Calculated properties

We ran optB86b-vdW on r2SCAN geometries on Ta in solid solution in Mo3 Si1 in Pm-3n, #223 (chemical potentials bounded by the elemental phases or spontaneous vacancy formation, competing compounds not considered) (remark: the same calculation in r2SCAN missed its lab check; this route is in doubt) and found that its equilibrium activation energy of diffusion by Mo vacancies, from its most stable site (Mo-rich) is 5.24 eV and its equilibrium activation energy of diffusion by Mo vacancies, from its most stable site (Si-rich) is 4.84 eV.